An O monovacancy neighboring an interstitial H atom in alpha-quartz silica (most stable geometry for each charge state) was studied in DD-r2SCAN (remark: not checked against measurements), where its E(+1/-1) - E<sub>VBM</sub> equals 7.07 eV, its pressure coefficient of the energy separation from the VBM up to the (+1/-1) level equals 13 meV/GPa and its pressure coefficient of the energy separation from the (+1/-1) level up to the CBM equals 116 meV/GPa.